| crystal | symmetry | system | functional | result |
|---|---|---|---|---|
| CaY2Po3 | P-3m1 | - | GGA-PBEsol | average volume per atom 31.4 Å³ per atom |
| HgInGaTe4 | I-4 | - | r²SCAN | heat of formation -0.39 eV/atom |
| SrMgIn8 | P4/m | wavelength: 633, thickness: 10 | PBEsol, for the best-conducting or the mean polarisation | lowest plasmon energy (best-conducting or mean polarization) 10.82 eV |
| Y2CI2 | R-3m | - | r2SCAN+rVV10 | electron effective mass m* 0.54 m_e |
| PtAu3Si | Cm | - | r²SCAN | net spin moment 0.00 μ_B/atom |
| Na2ZnSiS4 | I-42m | - | PET-OMAD, quasi-harmonic to first order (on a structure that the potential relaxed and DFT didn't) | mean linear thermal expansivity at 300 K calculated with a machine-learned force field (MLFF) 30.8 ppm/°C; average Grüneisen parameter at 300 K from a machine-learning potential 1.61; a-axis CTE at 300 K (MLIP) 39.5 ppm/°C; linear thermal expansion coefficient along the b axis at 300 K from a machine-learned potential 39.5 ppm/°C; MLIP-predicted c-axis CTE at 300 K 13.5 ppm/°C |
| DyCoIn5 | P4/mmm | - | GGA-PBEsol | PBEsol orientation-averaged coefficient of linear thermal expansion α at 300 K in the full quasiharmonic approximation 16.1 ppm/°C; PBEsol percentage of the other modes' thermal expansion cancelled at 300 K by phonons that stiffen on expansion 0.0 %; mismatch in average coefficient of linear thermal expansion (CLTE) at 300 K against a reference of 21 × 10⁻⁶/K (PBEsol) 6.2 ppm/°C |
| RbIBrCl | Pnma | - | r2SCAN+rVV10 | net spin moment 0.00 μ_B/atom |
| La3Sn | Pm-3m | - | r2SCAN+rVV10 | heat of formation -0.58 eV/atom |
| TaRu3H | Pm-3m | - | r²SCAN | heat of formation -0.22 eV/atom |
| ordered Hf0.5Zr0.5Tc2 | F-43m | - | GGA-PBEsol | average volume per atom 16.5 Å³ per atom |
| ZnPt(CN)4 (zinc tetracyanoplatinate) | P4_2/mcm | - | r²SCAN | heat of formation 0.09 eV/atom |